Ti$_5$RuAl$_{10}$ [No. 99]; TPSS (remark: doubtful: it includes the strain energy of another functional's geometry); E$_f$: -0.45 eV/atom